Calculated properties

* BMnO<sub>4</sub>Sr (space group Pnma, orthorhombic), (100) facet, top layer O, then B: r²SCAN+U E<sub>surf</sub> 0.7 J/m^2
* NSr<sub>6</sub>Zn<sub>2</sub> (space group P2<sub>1</sub>/c, monoclinic), (10-2) facet, top layer Sr, then Sr and Zn: DFT-r2SCAN E<sub>surf</sub> 0.5 J/m^2
* HfN<sub>2</sub>Sc (space group P4/mmm, tetragonal), (110) facet, top layer HfN2Sc, then HfN2Sc: DFT-r2SCAN E<sub>surf</sub> 1.6 J/m^2
* Pb<sub>6</sub>Se<sub>5</sub> (space group C2/m, monoclinic), (010) facet, top layer a half layer of Pb<sub>2</sub>Se, then 2 Pb: r²SCAN+rVV10 E<sub>surf</sub> 0.4 J/m^2